gaseous V(NtBu)F3⁺, doublet, cation of: (tert-butylimido)trifluorovanadium by ωB97X-D3(BJ) (remark: the ion is at best metastable) -> Hirshfeld charge on the V atom 0.81 e, Hirshfeld charge on the tert-butylimido ligand 0.56 e, least positive Hirshfeld charge on one F atom -0.14 e, most positive Hirshfeld charge on one F atom -0.11 e, Hirshfeld spin population on the V atom -0.51, Hirshfeld spin population on the tert-butylimido ligand 1.51
AlN(10-10), with one NH2 on each top Al and one H on each top N, band of the Al-N stretch of NH2 bonded to Al and Hf (mixed with the antisymmetric Al-N stretch of NH bonded to three Al; one mode per cell) at the reacting site after the step N-H* + HfCl4 → N-HfCl3* + HCl, 0.9 nm² cell by r2SCAN+rVV10 (remark: not checked against measurements; noisy force constants; the product may have lower forms) -> infrared intensity (per cell, field normal to the surface) 9.4 km/mol
reaction Mo(PhEt)2* → Mo(cyclo[C(CHCH3)CHCHCHCHCH])(PhEt)* + H* on Mo(110) precovered with 4.6 NH per nm², 1.75 nm² cell, PhEt: ethylbenzene by harmonic transition-state theory on RPBE//rev-vdW-DF2 (remark: the barrier may be far too high, as the path may not begin at the reactant's lowest pose; may be too fast, as any rise to the separated fragments isn't counted; the reactant is unbound in this method, so this means little) -> log10 of the forward rate constant in s⁻¹ (200 °C) 9.6, log10 of the forward rate constant in s⁻¹ (300 °C) 10.3, log10 of the forward rate constant in s⁻¹ (400 °C) 10.8
indium phosphide InP (P63mc), wurtzite structure, in shear on (0001) along [1-100], other stresses relaxed by RPBE -> true shear stress (at 1.4% shear strain) 0.36 GPa, true shear stress (at 3.5% shear strain) 0.89 GPa, true shear stress (at 7% shear strain) 1.75 GPa, true shear stress (at 10.5% shear strain) 2.56 GPa, true shear stress (at 14% shear strain) 3.29 GPa, true shear stress (at 17.5% shear strain) 3.93 GPa
wurtzite Al0.67Sc0.33N with 8.33% Mg and 8.33% Si on the cation sublattice, stress-free, one quasi-random Al24Sc16Si4Mg4N48 cell, lowest unconstrained path found for polarization reversal in 48 formula units by PBEsol (remark: not checked against measurements) -> switching barrier 57.2 meV per formula unit
hydroxylated anatase TiO2(001), with 4.7 terminal OH per nm², surface O atom (bonded to H and Ti, and to B of the adsorbate; donating an H bond to O; 0.1 Å below the adsorbate-free surface's top heavy atom) beside intact adsorbed BF3, coverage 0.78 per nm² by r2SCAN ΔSCF on r2SCAN+rVV10 geometries (remark: its lab check passed, but had no case like this; the real surface's full reconstruction is left out) -> core-level O 1s binding energy (from the vacuum level of the adsorbate-free surface, calibrated to one measured line) 537.42 eV, core-level O 1s binding-energy shift (relative to the substrate's own line) 1.77 eV, initial-state part of the O 1s shift (relative to the substrate's own line) 0.33 eV, final-state (screening) part of the O 1s shift (relative to the substrate's own line) 1.44 eV
bare (110) surface of GaP, etch step *PH2 + *PH → *P + PH3(g) (PH3 forming from PH2 and a neighbouring PH; once the site has reacted with 3 HBr), 1.25 nm² cell by r2SCAN+rVV10 (remark: charges from the smooth valence density) -> Bader charge of the reacting H atom at the transition state 0.07 e
bare monoclinic ZrO2(-111), Br atom (bonded to O and Zr of the surface) of reacted Br2 (split into Br (on Zr) and Br (on O and Zr)), coverage 0.75 per nm² by PBEsol ΔSCF on r2SCAN+rVV10 geometries (remark: not checked against measurements; other products may be lower; less sure, as electrons probably drifted into a level that the hole pulls down) -> core-level Br 3d5/2 binding-energy shift (relative to Br bonded to Br in gaseous Br2) -1.80 eV
Si2CN4 (Aea2), Li on Si's site by DD-RSH-CAM -> transition level above valence band (-2/-3) 3.55 eV, transition level below conduction band (-2/-3) 3.90 eV
F-adsorbed Si(111) (θ = 5.2 F/nm², clean starting surface: 2×2 with adatoms and rest atoms), 1.53 nm² cell by r2SCAN+rVV10 (remark: a rebuilt layer, which a real surface needn't reach; from a provisional projection) -> mean F-Si ICOHP (added F bonded to 1 Si) -8.11 eV, mean F-Si bond order ICOBI (added F bonded to 1 Si) 0.66
bare Ta(110) surface, ordered monolayer of the phosphonic acid C6H2F5O3P (R-PO(OH)2 → RPO3H* + ½ H2, R = pentafluorophenyl), 4.35 molecules per nm², 2 per cell by r2SCAN+rVV10 on rev-vdW-DF2 geometries (remark: not checked against measurements) -> reaction energy per molecule (from the uncoated surface and the gas, negative if favourable) -3.64 eV, work function of the uncoated surface 5.00 eV
3C-SiC, vanadium hopping between interstitial positions, path: the lowest for long-range travel, charge +2 by HSE06 (remark: a change of spin could lower the barrier; a rival form or path lies close; not checked against measurements) -> lowest principal value of the saddle's elastic dipole less the ground state's orientation average (positive if it expands the crystal) -12.8 eV, middle principal value of the saddle's elastic dipole less the ground state's orientation average (positive if it expands the crystal) 3.6 eV, highest principal value of the saddle's elastic dipole less the ground state's orientation average (positive if it expands the crystal) 19.1 eV
bare Ru(0001), band of the C-C stretch of CH bonded to two C and Ru (the highest in wavenumber of 5 such; 2 modes per cell) at the reacting site after the step RuCp2 → Ru(C5H5)* + C5H5*, 1.0 nm² cell by r2SCAN+rVV10 (remark: not checked against measurements; the product may have lower forms) -> infrared intensity (per cell, field normal to the surface) 0.4 km/mol
reaction SiH2Cl2* → SiHCl2* + H* on Si-terminated MnP-type RhSi(011) (axes b < a < c) precovered with 12.6 Si per nm², 1.58 nm² cell by optB88-vdW//rev-vdW-DF2 (remark: the same calculation in rev-vdW-DF2 missed its lab check on clean surfaces' barriers; the search may have missed a lower arrangement of the layer) -> activation barrier from the adsorbed reactant 0.51 eV, reverse activation barrier from the separately adsorbed products 1.25 eV, energy of the transition state relative to the gas-phase reactant 0.00 eV
amorphous 3:1:1 indium-gallium-zinc oxide, O atom (bonded to 2 In and 1 Zn; 3.80 Å from the defect) at an O vacancy (charge +2; the missing O was bonded to 2 In and 1 Ga; nearest metals Ga at 1.7 Å, In at 2.1 Å, In at 2.3 Å, In at 3.2 Å and Ga at 3.3 Å) by LAK on r2SCAN geometries (remark: such values missed their lab check; a learned potential made the glass) -> quadrupole coupling C_Q of ¹⁷O 4.53 MHz
amorphous SiO2 with 4.1 OH per nm², band of the C-C stretch of CH bonded to two C and Hf (one mode per cell) at the reacting site before the step O-H* + (O)2Hf(C5H5)(NMe2)* → (O)3Hf(C5H5)* + HNMe2 (earlier: HfCp(NMe2)3 binds at O-H and loses NMe2 as HNMe2, then the grafted group loses NMe2 as HNMe2 to another O-H), 1.5 nm² cell by PBEsol (remark: not checked against measurements; one small patch, and a learned potential made the glass) -> infrared intensity (per cell, field normal to the surface) 0.0 km/mol